Q: What does RPBE give for ThPt3(0001) (#194) (remark: on (0001), nearest to Pt)?
A: The activation barrier E_a for O2(ads) dissociation calculated with the RPBE functional is 0.22 eV and the RPBE dissociative adsorption energy of O2 (adjacent fragments) is -3.05 eV.